First-principles data

Tl3In2Cl2Br3 (Cm), biaxial ε∥ = -1.2%, (001) plane
functional: DFT (LDA)
energy relative to the unstrained cell: 0.647 meV/atom
mean in-plane stress, positive in tension: -0.270 GPa

InSiTe3 (P-31m), -1.6% uniaxial strain parallel to [1-100]
functional: r2SCAN+D3(BJ)
energy relative to the unstrained cell: 1.887 meV/atom
uniaxial stress, positive in tension: -1.230 GPa

gamma-TiCu (P4/nmm), -1.5% biaxial strain in the (110) plane
functional: SevenNet-l3i5 (machine-learned potential)
energy relative to the unstrained cell: 4.969 meV/atom
mean in-plane stress, positive in tension: -3.768 GPa

Mg2Zn2STe3 (Pmm2), +1% uniaxial strain along [100]
functional: PBEsol+U
energy relative to the unstrained cell: 0.390 meV/atom
uniaxial stress, positive in tension: 0.505 GPa

rosiaite-type CaSb2O6, biaxial ε∥ = -3%, (0001) plane
functional: PET-OMat-S+D3(BJ) (machine-learned potential)
energy relative to the unstrained cell: 24.38 meV/atom
mean in-plane stress, positive in tension: -9.800 GPa

Ta2Co (I4/mcm), biaxial ε∥ = -3%, (001) plane
functional: EAM (force field)
energy relative to the unstrained cell: 21.06 meV/atom
mean in-plane stress, positive in tension: -6.921 GPa

TiSiC2 (P-4m2), -1.5% uniaxial strain parallel to [110]
functional: DFT-PBEsol
energy relative to the unstrained cell: 0.610 meV/atom
uniaxial stress, positive in tension: -1.027 GPa

Ca2YS3 (P-3m1), +3% uniaxial strain along [0001]
functional: PET-OMat-S (machine-learned potential)
energy relative to the unstrained cell: 5.577 meV/atom
uniaxial stress, positive in tension: 2.648 GPa

Cu2CdHfSe2Te2 (Fmm2), biaxial ε∥ = +1%, (001) plane
functional: DFT-r2SCAN
energy relative to the unstrained cell: 0.917 meV/atom
mean in-plane stress, positive in tension: 0.536 GPa

Ag8SF6 (R-3), biaxial ε∥ = +1.5%, (10-10) plane
functional: PET-MAD-S 1.6 (machine-learned potential)
energy relative to the unstrained cell: 0.411 meV/atom
mean in-plane stress, positive in tension: 0.326 GPa

CdAlSiN3 (P21), +3% biaxial strain in the (100) plane, other dimensions held
functional: DFT-r2SCAN
energy relative to the unstrained cell: 28.45 meV/atom
mean in-plane stress, positive in tension: 12.62 GPa

Ag2AsS3 (Imm2), -4.5% biaxial strain in the (100) plane, other dimensions held
functional: DFT (LDA)
energy relative to the unstrained cell: 36.85 meV/atom
mean in-plane stress, positive in tension: -6.663 GPa